Calculated properties

## Nowotny–Juza LiZnP
PBE0@PBE results
calculated E_g^dir: 3.041 eV

## monoclinic ordered Hf0.5Zr0.5O2 (No. 7)
DFT-PBE results
remark: doubtful: it includes the strain energy of another functional's geometry
formation energy from the elements: -3.4 eV/atom

## rhombohedral ordered Cd0.6Zn0.4O (No. 166), neutral vacant oxygen site (site 2 of 3), 30-atom cell
DFT (r2SCAN) results
density of states within about 0.4 eV of the Fermi energy: 0.044 states/eV per atom

## monoclinic ZrSnS4 (No. 10), tellurium at the sulfur position (next to 1 Sn and 2 Zr), 1 in 16
PBE+D3(BJ) results
calculated HOMO-LUMO energy gap ΔE_HL: 0.000 eV

## Li3Al2GaO6 (C2/m)
vdW-DF-cx results
effective mass of electrons: 0.49 m0

## (101)-oriented tetragonal Zr2Fe surface, 10.4 Å film
DFT (r2SCAN) results
specific surface energy: 1.9 J/m^2

## orthorhombic Ag3LiS2 (No. 72)
DFT-PBE results
average volume per atom: 22 A^3/atom

## (001)-oriented NaCl-type LiH surface, 4.0 Å film
PBE0@PBE results
calculated E_g^dir: 5.497 eV

## hexagonal TiSi (No. 194)
DFT-PBE results
mean carrier speed at the Fermi energy: 3.008 10⁵ m/s

## CsCl-type IrAl, germanium at the aluminum position, 12.5% Ge
DFT-PBE results
remark: doubtful
density of states within about 0.4 eV of the Fermi energy: 0.440 states/eV per atom

## FeCo2Pd2 (C2/m), (001) surface, 10.4 Å film
DFT-PBEsol results
magnetic moment per atom: 1.4 μ_B/atom

## Hf3Zr5C2N6 (Pm)
PET-OMAD-S (machine-learned potential) results
formation energy from the elements: -1.7 eV/atom